Computed values

TiNb5Mo6 (Immm); DFT (LDA); density of states N(E) averaged over approximately EF ± 0.4 eV: 0.879 states/eV per atom
SrHfIr2Al (I-4m2), (100) surface, 8.5 Å film; DFT-PBEsol; E_surf: 1.5 J/m2
Ta3ZrC4 (R-3m); SCAN+rVV10; density of states N(E) averaged over approximately EF ± 0.4 eV: 0.283 states/eV per atom
SnCd2Pb2Se5(11-20) slab (R-3m), 8.4 Å film; DFT (r2SCAN); computed VBM–CBM gap: 1.2 eV
ZnCdSeTe(010) slab (Cc), 17.2 Å film; optB88-vdW (remark: doubtful: it includes the strain energy of another functional's geometry); E_surf: 0.4 J/m2
ZrHf4C5(110) slab (I4/m), 20.7 Å film; hybrid DFT (HSE06); computed VBM–CBM gap: 0.0 eV
Ba2HfS2Se2 (I4/mmm); DFT-PBEsol; formation energy per atom: -1.9 eV/atom
Cd2Li2RbCsTe4 (C222); PET-OMat-S (machine-learned potential); cell volume per atom: 34 Å^3/atom
NiPt4 (C2/m); DFT-PBEsol; cell volume per atom: 14 Å^3/atom
Al4Ga4Te3Se5 (P3m1), Cl_Se (site 2 of 5), 1 in 20; r2SCAN+D3(BJ) (remark: doubtful: the moment doesn't fit the electron count, so bands are partly filled on this k-mesh); net spin magnetic moment per cell: 0.778 μ_B; largest single-site spin moment (m_max): 0.053 μ_B
Y2O3, (001) film, about 13 Å thick; PBEsol+SOC; electron affinity χ: 1.6 eV
InCsBr2(001) slab (C2/c), 16.7 Å film; optB86b-vdW (remark: doubtful: it includes the strain energy of another functional's geometry); E_surf: 0.2 J/m2